## hexagonal C2SSiTi4 (P-6m2, no. 187)
r²SCAN results
enthalpy of formation: -1.17 eV/atom